First-principles data

Compound, Space group, Case, Functional, Result, measured
Sr-Ca-Au compound SrCa3Au4, P4/mmm, "neutral H_i, calculated in a cell of 32 atoms", MS-B86bl, density of states within about 0.4 eV of the Fermi energy 0.561 states/eV per atom, -
B2 BeCu, -, -, r²SCAN, lattice constant a 2.672 Å; ρ 6.316 g/cm³; mean nearest-neighbour (NN) spacing 2.314 Å; closest atom–atom distance 2.314 Å, "a = 2.7 Å (γ, CsCl type, equilibrium precipitate in Cu-Be alloy)"